First-principles data

crystal	space group	functional	result
Ni1 O22 Sr2 V11	#6	r2SCAN+U	hole eff. mass (4° from a) 2.6 m0; hole effective mass at 4 degrees from the direction perpendicular to the ab plane 8.0 m0; hole mass along the b-axis 21 m0
C6H20CuMnO16	P-1	r2SCAN+U+rVV10	hole eff. mass (4° from a) 15 m0